Calculated properties

formula, symmetry, system, functional, remark, ΔV/V [%]
trigonal ScGaAl2N4, No. 156, at 1.5 GPa, DFT-r2SCAN, -, -0.792
Mg3BN3, P63/mmc, at 8 GPa, DFT-HSE06, -, -6.221
ScAgSeTe, R-3m, at 0.5 GPa, DFT-r2SCAN, -, -0.794
hexagonal titanium monoarsenide, No. 194, at 2.5 GPa, DFT-r2SCAN, -, -1.884
BaLaPd2P2, P-3m1, at 1.5 GPa, DFT-r2SCAN, -, -1.693
tetragonal FeCu4S4, No. 121, at 3 GPa, DFT-r2SCAN, -, -3.189
rhombohedral HfZrSnS6, No. 146, at 1 GPa, r2SCAN+D3(BJ), -, -3.082
tetragonal BaCrNiAs2, No. 119, at 4 GPa, DFT-r2SCAN, doubtful, -5.312
hexagonal PbZnSSe, No. 186, at 1 GPa, r2SCAN+rVV10, -, -2.116
rhombohedral Si5Ge3Sn2, No. 160, at 2 GPa, DFT-r2SCAN, -, -2.595
tetragonal GaAlN2, No. 115, at 2.5 GPa, DFT-r2SCAN, -, -1.191
rhombohedral YWN3, No. 161, at 5 GPa, DFT-r2SCAN, -, -2.625
Zn5S4Te, R3m, at 3 GPa, DFT-HSE06, -, -4.029
hexagonal krypton, No. 194, at 1 GPa, HSE06+D3, -, -23.62
InAlPAs, R3m, at 2 GPa, DFT-r2SCAN, -, -2.592
tetragonal Co4Ni4AsP3, No. 107, at 5 GPa, DFT-r2SCAN, -, -2.294
Sr2Fe2OSe2F2, I4/mmm, at 12 GPa, DFT-r2SCAN, -, -12.20
rhombohedral MgZnSe2, No. 160, at 3 GPa, DFT-r2SCAN, -, -4.677
BaLuO6Br, P312, at 3 GPa, DFT-r2SCAN, -, -3.544
GaAlO3, R3m, at 1 GPa, rev-vdW-DF2, -, -4.091
trigonal TiPt2Se6, No. 164, at 2 GPa, r2SCAN+D3(BJ), -, -5.062
tetragonal TiNbWAl, No. 99, at 7.5 GPa, DFT-r2SCAN, -, -4.049
RuCoPbO6, P312, at 2 GPa, DFT-r2SCAN, -, -3.396
CsZn4BiAs2, P4/mmm, at 1.5 GPa, DFT-r2SCAN, -, -4.034
LuScTi4Co6, I4/mmm, at 2.5 GPa, DFT-r2SCAN, -, -1.754
rhombohedral ScNiF6, No. 148, at 6 GPa, DFT-r2SCAN, -, -13.66
trigonal Pd3PtAg2S6, No. 164, at 4 GPa, DFT-HSE06, -, -5.840
hexagonal MgZnO2, No. 186, at 6 GPa, DFT-r2SCAN, -, -3.847
tetragonal Mg2SeTe, No. 122, at 4.5 GPa, DFT-r2SCAN, -, -8.273
hexagonal dilithium peroxide, No. 189, at 3 GPa, DFT-r2SCAN, -, -3.358
Al3PAs2, I-4m2, at 2 GPa, DFT-r2SCAN, -, -2.318
Nb2Mo3, R-3m, at 6 GPa, DFT-r2SCAN, -, -2.461